Computed values

(0001) surface of β-Si3N4 terminated by NH2 (6.0 nm⁻²) and NH (6.0 nm⁻²), etch step (*N)2(*NH)Zr(NH2) + HF(g) + H2O(g) → (*N)2(*NH)ZrF + H2O(g) + NH3(g) (HF replacing NH2, with H2O as the proton's relay; Zr in place of the reacting Si atom; the site also has a dative bond to *NH), A_cell = 1.50 nm²; r²SCAN+rVV10; equilibrium length of the product's new Zr-F bond 1.98 Å